{"compound": "Sc₆BSe₅", "space_group": "#12", "method": "r2SCAN", "interband ε2 (3 eV)": 4.3, "interband ε2 (5 eV)": 7.6}
{"compound": "CoNi₂As₄", "space_group": "#12", "method": "r2SCAN", "interband ε2 (0.5 eV)": 42, "interband ε2 (0.75 eV)": 52, "interband ε2 (1 eV)": 39, "interband ε2 (1.25 eV)": 33, "interband ε2 (1.5 eV)": 32, "interband ε2 (2 eV)": 22}
{"compound": "Ti₈Sn₂C₃N₃", "space_group": "#164", "method": "r2SCAN", "interband ε2 (3 eV)": 12, "interband ε2 (5 eV)": 10}
{"compound": "Pd₂PtBi₆", "space_group": "#162", "method": "r2SCAN+rVV10", "interband ε2 (3 eV)": 9.9, "interband ε2 (5 eV)": 5.1}
{"compound": "MgNi₃Si₂", "space_group": "#191", "method": "r2SCAN", "interband ε2 (3 eV)": 8.1, "interband ε2 (5 eV)": 9.7}
{"compound": "Cu₂MgAsSe₄", "space_group": "#121", "method": "r2SCAN", "interband ε2 (3 eV)": 8.0, "interband ε2 (5 eV)": 6.7}
{"compound": "Nd₂Ni₂Cd", "space_group": "#127", "method": "r2SCAN", "interband ε2 (3 eV)": 11, "interband ε2 (5 eV)": 5.6}
{"compound": "SrRuIn4", "space_group": "Pmma", "method": "r2SCAN", "interband ε2 (3 eV)": 16, "interband ε2 (5 eV)": 7.3}